{"compound": "alpha-quartz silicon(IV) oxide", "space_group": "P3221, trigonal", "system": "defect pair of carbon on the oxygen site and a potassium interstitial defect, charge +1, spin 1, about C1 symmetry, nucleus: Si with 3 O at 1.61 to 1.63 Å and 1 C at 1.82 Å, 1.82 Å from the atom with the most spin", "method": "DD-PBE0 on HSE06 geometries", "local spin population from Voronoi analysis [electrons]": 0.034}
{"compound": "m-hafnium(IV) oxide", "system": "mercury on the hafnium site, charge -3, spin 1/2, about C1 symmetry, nucleus: Hf with 7 O at 2.06 to 2.21 Å, 3.89 Å from the atom with the most spin", "method": "r²SCAN on HSE06 geometries", "remark": "this charge is never the stable one; the isotropic part lacks core polarization", "A_iso(¹⁷⁷Hf) [MHz]": 5.25, "dipolar ¹⁷⁷Hf hyperfine coupling constant T (A∥ = a_iso + 2T) [MHz]": 0.64}